[r2SCAN on r2SCAN+rVV10 geometries] a free-standing (010) film of 6 cation layers cut from monoclinic (P21/c) ZrO2, with 3 H2O taken up on each face per 27 Å² cell (remark: not checked against measurements; some molecules are loosely bound and turn easily; sensitive to the arrangement of H): absolute vacuum-level difference between the two surfaces = 0.02 eV
[r2SCAN on r2SCAN+rVV10 geometries] free-standing (101) slab of tetragonal (P42/nmc) Hf₀.₅Zr₀.₅O₂ with 5 cation layers, indexed on a 3.6 × 3.6 × 5.2 Å cell, Hf and Zr in alternate planes, with 2 × (O replaced by NH) on each face per 45 Å² cell (remark: not checked against measurements; sensitive to the arrangement of H): absolute vacuum-level difference between the two surfaces = 0.04 eV